Computed values

crystal & space group & system & theory & remark & result \\
\hline
Ag$_{3}$Mn$_{3}$VS$_{8}$ (silver manganese vanadium sulfide) & #166 & constrained to the Ag$_{3}$Mn$_{3}$VSe$_{8}$ lattice & GGA-PBEsol & - & electronic DOS in a window of about ±0.4 eV centered on the Fermi energy 0.412 states/eV per atom; spin polarisation near the Fermi level 79.68 %; elastic tensor component C$_{11}$ 71.79 GPa; elastic tensor component C$_{12}$ 24.49 GPa; elastic tensor component C$_{13}$ 23.17 GPa; elastic tensor component C$_{33}$ 49.30 GPa \\
Rh-Sn compound RhSn$_{2}$ & #64 & biaxially strained by -1% in the (010) plane & HSE & - & electronic DOS in a window of about ±0.4 eV centered on the Fermi energy 0.286 states/eV per atom; total energy per atom referenced to zero strain 2.943 meV/atom; mean in-plane stress σ$_{∥}$ (positive = tensile) -2.261 GPa \\
Sc$_{2}$Hf$_{5}$ZrN$_{8}$ (scandium hafnium zirconium nitride) & #139 & biaxially strained by -3% in the (110) plane & r²SCAN-L & - & electronic DOS in a window of about ±0.4 eV centered on the Fermi energy 0.274 states/eV per atom \\
Ta2Sn2S7Se & P3m1 & +1.5% shear strain between [11-20] and [1-100] & r²SCAN+rVV10 & - & electronic DOS in a window of about ±0.4 eV centered on the Fermi energy 0.302 states/eV per atom; total energy per atom referenced to zero strain 0.823 meV/atom; τ 0.827 GPa \\
Sr-Au-In compound SrAuIn & #62 & - & HSE & - & electronic DOS in a window of about ±0.4 eV centered on the Fermi energy 0.381 states/eV per atom \\
Ti-Nb compound TiNb$_{11}$ & #71 & - & vdW-DF3-opt2 & - & electronic DOS in a window of about ±0.4 eV centered on the Fermi energy 1.470 states/eV per atom \\
Nb-Au compound NbAu & #62 & - & r²SCAN & - & electronic DOS in a window of about ±0.4 eV centered on the Fermi energy 0.774 states/eV per atom; shear modulus (VRH average) 52.83 GPa; polycrystalline Young's modulus (Hill) 145.0 GPa; Poisson's ratio from the Hill-averaged bulk and shear moduli 0.373; isotropic aggregate V$_{P}$ 4.378 km/s; v$_{t}$ (polycrystal) 1.972 km/s \\
Ru-Ag-Cu-Ni compound Ru$_{6}$Ag$_{6}$CuNi$_{3}$ & #42 & [001], [100] shear strain component = +6.75% & r²SCAN & - & electronic DOS in a window of about ±0.4 eV centered on the Fermi energy 0.977 states/eV per atom; total energy per atom referenced to zero strain 10.49 meV/atom; τ 3.405 GPa \\
Ni5InCu4Bi2 & Cm & - & GGA-PBEsol & - & electronic DOS in a window of about ±0.4 eV centered on the Fermi energy 0.580 states/eV per atom \\
ZrTiWTe$_{6}$ (zirconium titanium tungsten telluride) & #162 & - & mTASK & - & electronic DOS in a window of about ±0.4 eV centered on the Fermi energy 0.382 states/eV per atom \\
Fe-Au compound Fe$_{7}$Au$_{9}$ & #139 & constrained to the Fe$_{7}$Pd$_{9}$ lattice & GGA-PBEsol & doubtful & electronic DOS in a window of about ±0.4 eV centered on the Fermi energy 1.428 states/eV per atom; spin polarisation near the Fermi level -18.34 %; maximum local spin moment 2.690 μ_B \\
TiMo3Se5Te3 & Cm & - & r²SCAN+D3(BJ) & - & electronic DOS in a window of about ±0.4 eV centered on the Fermi energy 0.365 states/eV per atom \\